First-principles data

## cubic PdRhAs (F-43m, no. 216)
r2SCAN results
4p orbital population per As atom (occupied states): 3.4
centre of gravity of the occupied As 4p states with respect to the Fermi energy: -5.61 eV

## orthorhombic C2H6Cd3I6N2O2 (Pnnm, no. 58)
r²SCAN+rVV10 results
4d orbital population per Cd atom (occupied states): 10
normalized first moment of the occupied Cd 4d projected density of states about the VBM: -7.74 eV
2p orbital population per C atom (occupied states): 2.1
normalized first moment of the occupied C 2p projected density of states about the VBM: -6.79 eV
2p orbital population per O atom (occupied states): 4.8
normalized first moment of the occupied O 2p projected density of states about the VBM: -4.18 eV

## C24H32Br2N4O6 (P-1)
r²SCAN+rVV10 results
2p orbital population per N atom (occupied states): 3.7
normalized first moment of the occupied N 2p projected density of states about the VBM: -4.99 eV
4p orbital population per Br atom (occupied states): 5.0
normalized first moment of the occupied Br 4p projected density of states about the VBM: -2.48 eV

## Bi3OsO7 (P21)
r2SCAN results
2p orbital population per O atom (occupied states): 5.0
normalized first moment of the occupied O 2p projected density of states about the VBM: -4.09 eV

## Cu2AuZn2 (P4/mbm)
r2SCAN results
3d orbital population per Cu atom (occupied states): 9.8
centre of gravity of the occupied Cu 3d states with respect to the Fermi energy: -3.30 eV
5d orbital population per Au atom (occupied states): 9.8
centre of gravity of the occupied Au 5d states with respect to the Fermi energy: -4.76 eV
3d orbital population per Zn atom (occupied states): 10
centre of gravity of the occupied Zn 3d states with respect to the Fermi energy: -7.68 eV

## monoclinic Ag2Ba3Te4 (C2/m, no. 12)
r²SCAN+rVV10 results
4d orbital population per Ag atom (occupied states): 9.9
normalized first moment of the occupied Ag 4d projected density of states about the VBM: -3.75 eV
5p orbital population per Ba atom (occupied states): 6.0
normalized first moment of the occupied Ba 5p projected density of states about the VBM: -13.09 eV
5s orbital population per Te atom (occupied states): 1.8
normalized first moment of the occupied Te 5s projected density of states about the VBM: -10.16 eV

## tetragonal RhV2Ta (P42/mmc, no. 131)
r2SCAN results
5d orbital population per Ta atom (occupied states): 4.1
centre of gravity of the occupied Ta 5d states with respect to the Fermi energy: -2.60 eV
3d orbital population per V atom (occupied states): 3.9
centre of gravity of the occupied V 3d states with respect to the Fermi energy: -1.73 eV
4d orbital population per Rh atom (occupied states): 8.1
centre of gravity of the occupied Rh 4d states with respect to the Fermi energy: -3.62 eV

## triclinic C16H11AgF2N3O2P (P-1, no. 2)
r²SCAN+rVV10 results
4d orbital population per Ag atom (occupied states): 9.8
normalized first moment of the occupied Ag 4d projected density of states about the VBM: -2.04 eV
2p orbital population per C atom (occupied states): 2.7
normalized first moment of the occupied C 2p projected density of states about the VBM: -5.38 eV
3p orbital population per P atom (occupied states): 1.1
normalized first moment of the occupied P 3p projected density of states about the VBM: -6.12 eV